Al on Mg's site in MgCdSi2P4 in I-4 was studied in hybrid DFT (HSE06), where its transition level ε(0/+1) measured from the VBM equals 2.07 eV and its transition level ε(0/+1) measured down from the CBM equals 0.04 eV.